DFT results

An In atom (neighbours O at 2.08, 2.08, 2.29 and 2.38 Å; nearest metal Ga at 3.19 Å; 2.04 Å from the defect) with the most spin in its sphere at an O vacancy (charge +1; the missing O was bonded to 2 In and 1 Ga; nearest metals In at 2.0 Å, In at 2.1 Å, Ga at 2.3 Å, Ga at 3.5 Å and In at 3.8 Å) in amorphous InGaZnO4 generated with a cooling rate of 270 K/ps was studied in LAK on r²SCAN geometries (remark: not checked against measurements; a learned potential made the glass; the isotropic part lacks core polarization; this form is never the stable one in HSE06), where its isotropic ¹¹⁵In hyperfine coupling equals 4492 MHz, its principal ¹¹⁵In hyperfine value (smallest in size) equals 4401 MHz, its principal ¹¹⁵In hyperfine value (middle in size) equals 4405 MHz and its principal ¹¹⁵In hyperfine value (largest in size) equals 4670 MHz.